Simulation summary

Q: What does PBEsol give for AuSb (space group P63/mmc, no. 194)?
A: The electron mean free path λ (300 K) is 7.353 nm.

Q: What does r2SCAN give for HfGe (space group Fm-3m, no. 225)?
A: The electron mean free path λ (300 K) is 13.37 nm.

Q: What does r2SCAN give for antiperovskite SnY3C?
A: The electron mean free path λ (300 K) is 7.024 nm.

Task: estimate the r2SCAN result for bcc Ta (+2.4% uniaxial strain along [111]).
Answer: electron mean free path λ (300 K) 3.115 nm

Q: What does r2SCAN give for SrAuSn (space group P63/mmc, no. 194) (on the lattice of BaAuSn)?
A: The electron mean free path λ (300 K) is 1.888 nm.

Q: What does r2SCAN give for Nb3Ir2NiZnAl2 (space group Amm2, no. 38)?
A: The electron mean free path λ (300 K) is 4.299 nm.

Task: estimate the r2SCAN result for trigonal BaSi2 (space group P-3m1, no. 164) (-2.25% biaxial strain in the (11-20) plane).
Answer: electron mean free path λ (300 K) 8.676 nm

Q: What does r2SCAN give for CaAl2La (space group Fm-3m)?
A: The electron mean free path λ (300 K) is 3.250 nm.

Task: estimate the r2SCAN result for MoNi3 (space group Pmmm).
Answer: electron mean free path λ (300 K) 5.184 nm

Task: estimate the r2SCAN result for BaCaZnMg (space group F-43m).
Answer: electron mean free path λ (300 K) 3.066 nm

Task: estimate the PBEsol result for AlB2-type HfB2 (space group P6/mmm).
Answer: electron mean free path λ (300 K) 48.56 nm

Task: estimate the r2SCAN result for MgZrRhIn (space group F-43m, no. 216).
Answer: electron mean free path λ (300 K) 2.822 nm

Q: What does r2SCAN give for InAuSn (space group F-43m, no. 216)?
A: The electron mean free path λ (300 K) is 11.13 nm.

Task: estimate the r2SCAN result for Ti2TaCd (space group Fm-3m, no. 225).
Answer: electron mean free path λ (300 K) 2.096 nm

Q: What does PBEsol give for Li3Ga (space group Fm-3m, no. 225)?
A: The electron mean free path λ (300 K) is 6.745 nm.

Q: What does r2SCAN give for NbVW2 (space group F-43m)?
A: The electron mean free path λ (300 K) is 9.075 nm.

Task: estimate the r2SCAN result for LiAu2Si (space group Fm-3m) (remark: doubtful).
Answer: electron mean free path λ (300 K) 3.880 nm

Q: What does r2SCAN give for YScZnIn (space group F-43m, no. 216)?
A: The electron mean free path λ (300 K) is 5.514 nm.